According to HSE06, CrMoB (P4/nbm, no. 125) (remark: doubtful: it includes the strain energy of another functional's geometry) has an E_f of 0.04 eV atom⁻¹.
According to HISS, a neutral W vacancy (next to 8 Ta) in Ta4W3 (I4/mmm, no. 139) (35-atom simulation cell) has a density of states within about 0.4 eV of the Fermi energy of 0.685 states/eV per atom.
At the r2SCAN+rVV10 level, a neutral Sc vacancy (12-fold site) in Y2Sc2O (P4/mmm, no. 123) (30-atom supercell, referenced to the pure elements) shows a ΔEf of 1.90 eV.
According to HISS+SOC, MgTaPt2(110) (P4/mmm, no. 123) (10.1 Å thick film) has a work function φ of 4.57 eV.
According to MACE-MPA-0 (machine-learned potential), Ti3IrRh2 (P4/mmm, no. 123) has an elastic stiffness constant C44 of 51.58 GPa, a Poisson's ratio νH in the Hill approximation of 0.371, a longitudinal wave velocity of the polycrystalline aggregate of 5.166 km/s, an aggregate shear-wave velocity VS of 2.337 km/s and an elastic-constant Debye temperature TD of 318.7 K.
At the rev-vdW-DF2 level, CaZnIn5 (P4/mmm) shows a density of states within about 0.4 eV of the Fermi energy of 0.425 states/eV per atom.
At the PBEsol level, the (311) surface of Pu3Ga (Pm-3m) (4.0 Å film) (remark: not the ground state) shows a density of states within about 0.2 eV of the Fermi energy of 4.848 states/eV per atom, a spin polarization ratio near the Fermi energy of 82.43 % and a maximum atom-resolved spin moment of 5.314 μB.
At the BLYP level, TiRh3In2 (Cmmm, no. 65) (remark: doubtful: it includes the strain energy of another functional's geometry) shows an E_f of -0.48 eV atom⁻¹.
At the r²SCAN level, RuRh4(10-11) (R-3m, no. 166) (6.9 Å thick film) shows an average distance from each atom to its closest neighbor of 2.591 angstrom, a vertical distance between the film's topmost and bottommost nuclei of 6.191 angstrom and a separation of the closest pair of atoms of 2.580 angstrom.
At the MACE-MPA-0 (machine-learned potential) level, ordered Hf0.5Zr0.5Cu3 (R-3, no. 148) shows an elastic stiffness constant C44 of 25.71 GPa, a Poisson's ratio νH in the Hill approximation of 0.376, a longitudinal wave velocity of the polycrystalline aggregate of 4.405 km/s, an aggregate shear-wave velocity VS of 1.962 km/s and an elastic-constant Debye temperature TD of 269.5 K.
At the MACE-MPA-0 (machine-learned potential) level, Y8FeGa2 (C2/m) shows a K0 of 49 GPa.
According to HISS, Rh3CuZn2(010) (Cmmm, no. 65) (6.3 Å thick film) (remark: doubtful: it includes the strain energy of another functional's geometry) has a surface energy σ of 1.76 J/m2.
According to PBEsol, a neutral B interstitial in Ba3Mg4Au4 (Immm) (33-atom cell) has a density of states within about 0.4 eV of the Fermi energy of 0.557 states/eV per atom.
At the PBEsol level, a neutral Pd-on-Y antisite in Y3PtPd2Sn3 (P31m, no. 157) (27-atom simulation cell) shows a density of states within about 0.4 eV of the Fermi energy of 0.491 states/eV per atom.
At the PET-OMat-S (machine-learned potential) level, Zr substituting for Lu (site 2 of 3) in YLuO3 (Cm) (1 in 6) shows a substitution energy of 1.60 eV.
According to SevenNet-0 (machine-learned potential), PdPtF8 (Imm2) has an E_f of -1.14 eV atom⁻¹.
According to PBEsol, a thin film exposing the (100) face of YZrGe (slab thickness of about 8 Å, surface indexed in the ordered cell) has a theoretical energy band gap of 0.00 eV.
At the PBEsol level, Ag4Al7 (C2/m) shows a volume of 16.2 Å3/atom.
According to r²SCAN, the neutral Ga self-interstitial in In2GaAlP4 (Amm2, no. 38) (32-atom simulation cell) has a greatest distance moved by any host atom of 0.126 angstrom.
At the r2SCAN+rVV10 level, a Co dopant on a Ni site (site 1 of 2) in Mg2Ni3O8 (C2/m, no. 12) (substitution level 1/6) shows a theoretical largest energy gap near the Fermi level of 0.593 eV and a theoretical occupied-unoccupied gap of 0.593 eV.
According to HSE06, Mg4Sc5Au (P4/mmm, no. 123) has a density of states within about 0.4 eV of the Fermi energy of 0.670 states/eV per atom.
At the PBEsol level, CsHgBiF6(11-20) (P312, no. 149) (12.5 Å thick film) shows a theoretical direct band gap of 3.423 eV.
According to TM, TaAsSe (Immm, no. 71) has a density of states within about 0.4 eV of the Fermi energy of 0.504 states/eV per atom.
At the r²SCAN level, Zr6Co6LiNi2 (Immm, no. 71) shows a volume of 15.1 Å3/atom.